According to HSE06, SrInFeF₆ (P3m1) has an energy of formation of -2.8 eV per atom.
At the HSE06 level, VCu₅ (Cmmm) (remark: not the ground state; doubtful: the cell isn't fully relaxed) shows an energy of formation of 0.0 eV per atom.
According to LDA, AuAg₂Sn₂Sb (R-3m) (remark: doubtful: it includes the strain energy of another functional's geometry) has an energy of formation of 0.2 eV per atom.
According to r2SCAN, Pb2CGe (Fmm2) has an energy of formation of 0.6 eV per atom.
According to HSE06, Al4BSb5 (Imm2) (remark: doubtful: it includes the strain energy of another functional's geometry) has an energy of formation of -0.1 eV per atom.
According to WC, IrB (Pnma) (remark: doubtful: it includes the strain energy of another functional's geometry) has an energy of formation of -0.2 eV per atom.
According to PBEsol, AlSnO₃ (P-31m) has an energy of formation of -2.2 eV per atom.
At the PET-MAD-S 1.6 (machine-learned potential) level, CaPdTe (P-6m2) shows an energy of formation of -1.2 eV per atom.